DFT results

NaNbO$_3$ (No. 161), Cd-on-Na substitution (CdNa), 1 in 8 / DFT (LDA) (remark: doubtful) / substitutional energy: 2.6 eV
maslovite (PtBiTe), Br-on-Te substitution (BrTe), 1 in 8 / DFT (LDA) (remark: doubtful: it includes the strain energy of another functional's geometry) / substitutional energy: 0.2 eV
skutterudite FeSb$_3$, Sn-on-Sb substitution (SnSb), 1 in 24 / DFT-PBE / substitutional energy: 0.4 eV
LiTi3S6 (P-3m1), Pb substituting for Ti (site 2 of 2), 1 in 9 / PET-OMat-S (machine-learned potential) (remark: doubtful: it includes the strain energy of another functional's geometry) / substitutional energy: 4.6 eV
Ta$_3$AlC$_2$ MAX phase, N-on-C substitution (NC), 1 in 16 / DFT-PBE / substitutional energy: -0.3 eV
CsH$_2$PO$_4$ (No. 11), Si-on-P substitution (SiP), 1 in 4 / revPBE+D3 (remark: doubtful: it includes the strain energy of another functional's geometry) / substitutional energy: 0.9 eV
GeSi$_5$ (No. 10), As-on-Ge substitution (AsGe), 1 in 4 / MACE-MPA-0 (machine-learned potential) / substitutional energy: 0.1 eV
Sn$_2$Si$_4$C$_5$Ge (No. 6), In-on-Sn substitution (InSn) (4-fold site), 1 in 4 / DFT-PBEsol / substitutional energy: -0.1 eV